DFT results

Mn₃Ru₃Ge₂ in No. 38 | PET-OMat-S (machine-learned potential) | lowest zone-center optical phonon frequency (negative if imaginary) 56.71 cm-1
ordered MoS₀.₅Se₁.₅, free-standing 2D crystal, +2.25% biaxial strain in its plane | PBEsol | lowest zone-center optical phonon frequency (negative if imaginary) 110.2 cm-1